[r²SCAN with HSE06 band edges] AcSF [P4/nmm], Br on S's site (remark: Its formation energy is below zero at every Fermi level, so either the crystal takes up this defect in bulk, or a competing phase that would limit it isn't listed): (+/0) donor level above the valence band = 2.89 eV, (+/0) donor level below the conduction band = 0.02 eV
[r²SCAN with HSE06 band edges] Na8Ga2O7 [P21/c, #14], Na on the Ga site, 4e (0.19, 0.72, 0.15) (remark: further charges may be stable): (0/-) acceptor level above the valence band = 1.40 eV, (0/-) acceptor level below the conduction band = 2.58 eV, (-/2-) double acceptor level above the valence band = 2.35 eV, (-/2-) double acceptor level below the conduction band = 1.63 eV
[DFT-HSE06] ZrOTe [P4/nmm, #129], Zr-site Pm (remark: 4f levels left out): (0/-) acceptor level above the valence band = 0.02 eV, (0/-) acceptor level below the conduction band = 1.27 eV
[DFT-HSE06] Rb4Mg3H10 [Cmce], interstitial Cu (remark: further charges may be stable): (3+/+) transition level above the valence band = 0.58 eV, (3+/+) transition level below the conduction band = 3.88 eV, (+/0) donor level above the valence band = 3.48 eV, (+/0) donor level below the conduction band = 0.99 eV, (0/-) acceptor level above the valence band = 3.60 eV, (0/-) acceptor level below the conduction band = 0.86 eV
[r²SCAN with HSE06 band edges] zinc blende SiC, interstitial Mn atom (remark: further charges may be stable): (2+/+) double donor level above the valence band = 1.35 eV, (2+/+) double donor level below the conduction band = 0.88 eV, (+/0) donor level below the conduction band = 0.04 eV
[r²SCAN+rVV10 with HSE06 band edges] Sn2P2Se6 [P21/c], F on Se's site, site 4e at 0.1 0.19 0.94 (remark: further charges may be stable): (+/-) transition level above the valence band = 0.85 eV, (+/-) transition level below the conduction band = 0.87 eV
[DFT-r2SCAN] bixbyite In2O3, O-site S: (2+/0) transition level above the valence band = 0.76 eV
[DFT-HSE06] monoclinic HfO2, defect pair of O-site N and Hf-site Ti: (3+/2+) triple donor level above the valence band = 1.72 eV, (3+/2+) triple donor level below the conduction band = 3.97 eV, (2+/-) transition level above the valence band = 1.90 eV, (2+/-) transition level below the conduction band = 3.78 eV, (-/2-) double acceptor level above the valence band = 4.25 eV, (-/2-) double acceptor level below the conduction band = 1.44 eV